Compound  Symmetry  System  Theory  Surface energy σ [J m-2]
Ti3VMo  P21/m  (21-1) surface  r²SCAN  2.1